PBE+D4 run on ZnO (zinc oxide), N replacing O, 1 in 18 finished: total spin moment per cell = 0.989 Bohr magnetons, maximum spin magnetic moment on a single atom = 0.266 Bohr magnetons
DFT (PBEsol) run on ε-iron(0001) slab, 9.6 Å film (remark: doubtful) finished: mean nearest-neighbor separation = 2.336 Å, slab thickness d between the centres of the outermost atoms = 7.579 Å, minimum interatomic distance = 2.322 Å
PET-OMat-S (machine-learned potential) run on CdHgZnS3 (P3m1, No. 156) finished: elastic stiffness constant C44 = 18.52 GPa, Poisson's ratio ν_H in the Hill approximation = 0.333
DFT (PBE) run on Nb2WMo2(0001) slab (R-3m, No. 166), 13.8 Å film finished: work function = 3.44 eV
PBE+D3(BJ) run on Bi2Sb4Se6Te3 (C2/m), sheet, 2 layers finished: CBM depth below vacuum = 4.69 eV
MACE-MPA-0 (machine-learned potential) run on SrSn3 (Pm-3m) finished: maximum zone-centre vibrational frequency of the computational cell = 126.2 cm^-1
DFT (PBEsol) run on AlNbO4 (aluminum niobate) (Pnc2, No. 30), Zn replacing Al, 1 in 4 finished: lattice constant a = 4.870 Å, unit-cell parameter b = 4.626 Å
DFT (r2SCAN) run on TaVNbWO8 (Imm2, No. 44) finished: density of electronic states g(E) within roughly 0.4 eV on either side of the Fermi level = 0.312 states/eV per atom